PBEsol ΔSCF on r2SCAN+rVV10 geometries gives a surface Ni atom (bonded to 6 Al and 4 Ni, and to Si of the adsorbate; 0.1 Å below the adsorbate-free surface's top heavy atom) beside reacted SiBr4 (split into Br3Si (on Al and Ni) and Br (on Al and Ni)) on clean (110)-oriented NiAl surface (coverage 1.08 per nm²) (remark: its lab check passed, but had no case like this; other products may be lower) an EB(Ni 2p3/2) (EF = 0, calibrated to one experimental line) of 853.42 eV and a Ni 2p3/2 chemical shift referenced to the substrate's own Ni 2p3/2 line of 0.55 eV.
RPBE ΔSCF on r2SCAN+rVV10 geometries gives a surface Ni atom (bonded to H and 4 Si, and to Al of the adsorbate; 0.1 Å above the adsorbate-free surface's top heavy atom) beside reacted AlHMe2 (split into CH4Al (on Ni and Si) and CH3 (on Si)) on bare NiSi(010), in the setting Pnma, whose b is the shortest axis (coverage 0.89 per nm²) (remark: its lab check passed, but had no case like this; the thin slab distorts; the surface is metastable, as it has a lower form; its calibration, in a metal, may not carry over; other products may be lower) an EB(Ni 2p3/2) (EF = 0, calibrated to one experimental line) of 853.43 eV.